Calculated properties

ZnO (zinc oxide), substitutional tellurium impurity at the oxygen site, charge +1, spin 1/2, about C1 symmetry, nucleus: Zn with 3 O at 1.93 to 1.94 Å and 1 Te at 2.53 Å, 2.53 Å from the atom with the most spin
functional: hybrid DFT (HSE06)
remark: the isotropic part lacks core polarization
smallest-magnitude principal value of the ⁶⁷Zn hyperfine tensor: -3.08 MHz
⁶⁷Zn principal hyperfine coupling constant (intermediate in magnitude): -11.4 MHz
⁶⁷Zn principal hyperfine coupling constant (largest in magnitude): -13.1 MHz